Computed values

AuSbS (Pmn21) by DFT (PBEsol) -> ρ 8.240 g/cc, ⟨dNN⟩ 2.479 Å, cell length a 3.874 Å, b-axis lattice constant 4.861 Å, mean bond length between the Au site and its 6 nearest neighbours 2.757 Å
Pb4SeS2Te (Pmmm) by hybrid DFT (HSE06) -> ρ 7.748 g/cc, ⟨dNN⟩ 3.053 Å, cell length a 4.356 Å, b-axis lattice constant 6.205 Å, c lattice constant 8.718 Å, mean bond length between the Pb site and its 6 nearest neighbours 3.089 Å
MgHfF6 (R-3) by DFT (PBEsol) -> ρ 4.162 g/cc, ⟨dNN⟩ 1.988 Å, cell length a 5.632 Å, c lattice constant 13.80 Å, mean bond length between the Hf site and its 6 nearest neighbours 1.998 Å
InAl2NAs2 (Cm) by DFT (r2SCAN) -> ρ 4.760 g/cc, ⟨dNN⟩ 2.155 Å, cell length a 12.69 Å, b-axis lattice constant 3.744 Å, c lattice constant 5.323 Å, angle between the a and c axes of the conventional cell 113.4 degrees
Ta2WMoC4 (Pmm2) by DFT (r2SCAN) -> ρ 13.11 g/cc, ⟨dNN⟩ 2.219 Å, cell length a 2.846 Å, b-axis lattice constant 2.987 Å, c lattice constant 10.28 Å, mean bond length between the C site and its 6 nearest neighbours 2.232 Å
MgAgAs-type TiPtGe, -1% uniaxial strain along [001] by hybrid DFT (HSE06) -> ρ 10.07 g/cc, ⟨dNN⟩ 2.566 Å, d_min(Pt–first shell) 2.566 Å, maximum first-shell bond length around platinum 2.566 Å, average lateral strain 0.376 %
Sn3PbF4Br4 (Cm) by rVV10 -> ρ 5.042 g/cc, ⟨dNN⟩ 2.504 Å, cell length a 12.19 Å, b-axis lattice constant 8.921 Å, c lattice constant 6.742 Å, angle between the a and c axes of the conventional cell 120.5 degrees
Hf4NbWAl6 (C2/m) by DFT (r2SCAN) -> ρ 9.054 g/cc, ⟨dNN⟩ 2.855 Å, cell length a 8.305 Å, b-axis lattice constant 8.348 Å, c lattice constant 6.442 Å, angle between the a and c axes of the conventional cell 108.8 degrees
Sc2LiCuO4 (R-3m), 2 + 2 superlattice by hybrid DFT (HSE06) -> ρ 3.672 g/cc, ⟨dNN⟩ 1.880 Å, cell length a 3.213 Å, c lattice constant 68.08 Å, mean nearest-neighbour (NN) distance of copper for a coordination number of 2 1.838 Å, mean nearest-neighbour (NN) distance of lithium for a coordination number of 2 1.762 Å
TiRhCuAl (F-43m) by DFT (r2SCAN) -> ρ 7.250 g/cc, ⟨dNN⟩ 2.618 Å, cell length a 6.046 Å, mean bond length between the Rh site and its 8 nearest neighbours 2.618 Å
PbSn5S6 (C2/m) by DFT (r2SCAN) -> ρ 5.533 g/cc, ⟨dNN⟩ 2.862 Å, cell length a 7.154 Å, b-axis lattice constant 12.36 Å, c lattice constant 7.146 Å, angle between the a and c axes of the conventional cell 109.4 degrees
Ti3ZnAlIn (I4/mmm) by DFT (r2SCAN) -> ρ 5.811 g/cc, ⟨dNN⟩ 2.813 Å, cell length a 4.052 Å, c lattice constant 24.43 Å, mean nearest-neighbour (NN) distance of aluminum for a coordination number of 12 2.908 Å, mean nearest-neighbour (NN) distance of indium for a coordination number of 12 2.908 Å
Cs3RbN6Cl2 (P4) by DFT (r2SCAN) -> ρ 3.478 g/cc, ⟨dNN⟩ 2.247 Å, cell length a 6.158 Å, c lattice constant 8.047 Å, mean bond length between the Cl site and its 18 nearest neighbours 3.963 Å
CaSbN (P21/m) by DFT (PBEsol) -> ρ 4.831 g/cc, ⟨dNN⟩ 2.141 Å, cell length a 4.876 Å, b-axis lattice constant 4.323 Å, c lattice constant 5.735 Å, angle between the a and c axes of the conventional cell 90.83 degrees
Mo2Rh3Ag3 (Amm2) by DFT (r2SCAN) -> ρ 11.12 g/cc, ⟨dNN⟩ 2.656 Å, cell length a 4.531 Å, b-axis lattice constant 5.603 Å, c lattice constant 9.700 Å, mean bond length between the Rh site and its 12 nearest neighbours 2.789 Å
Zn3MoO6 (R-3) by hybrid DFT (HSE06) -> ρ 5.844 g/cc, ⟨dNN⟩ 1.925 Å, cell length a 8.652 Å, c lattice constant 10.21 Å, mean bond length between the Zn site and its 6 nearest neighbours 2.145 Å
ScCo2Zr (Fm-3m) by DFT (PBEsol) -> ρ 6.975 g/cc, ⟨dNN⟩ 2.698 Å, cell length a 6.231 Å, mean bond length between the Zr site and its 8 nearest neighbours 2.698 Å
SbTeCl (C2/m) by r2SCAN+D3(BJ) -> ρ 5.080 g/cc, ⟨dNN⟩ 2.854 Å, cell length a 13.29 Å, b-axis lattice constant 4.111 Å, c lattice constant 8.538 Å, angle between the a and c axes of the conventional cell 127.0 degrees
CsAcSeTe (R3m) by DFT (r2SCAN) -> ρ 5.510 g/cc, ⟨dNN⟩ 3.357 Å, cell length a 4.759 Å, c lattice constant 26.11 Å, mean bond length between the Cs site and its 6 nearest neighbours 3.793 Å
Al4Sb3As (Pm-3m) by DFT (r2SCAN) -> ρ 5.114 g/cc, ⟨dNN⟩ 2.813 Å, cell length a 5.625 Å, mean nearest-neighbour (NN) distance of arsenic for a coordination number of 6 2.813 Å, mean nearest-neighbour (NN) distance of antimony for a coordination number of 6 2.813 Å
HfTiIr2 (Imma) by DFT (r2SCAN) -> ρ 15.71 g/cc, ⟨dNN⟩ 2.683 Å, cell length a 5.973 Å, b-axis lattice constant 7.005 Å, c lattice constant 6.171 Å, mean nearest-neighbour (NN) distance of titanium for a coordination number of 14 2.955 Å
Rb2ClBr (P4/mmm) by hybrid DFT (HSE06) -> ρ 2.987 g/cc, ⟨dNN⟩ 3.413 Å, cell length a 4.828 Å, c lattice constant 6.826 Å, mean bond length between the Rb site and its 6 nearest neighbours 3.414 Å
TlErTe2 (R-3m) by DFT (PBEsol) (remark: not the ground state) -> ρ 7.987 g/cc, ⟨dNN⟩ 3.131 Å, mean bond length between the Tl site and its 6 nearest neighbours 3.354 Å [experiment: density 7.58 g/cm³ (α-NaFeO2 type, X-ray density)]
In5B2PSb6 (R3m) by DFT (r2SCAN) -> ρ 5.585 g/cc, ⟨dNN⟩ 2.545 Å, cell length a 4.308 Å, c lattice constant 75.32 Å, mean radius of the first coordination shell around the phosphorus site 1.962 Å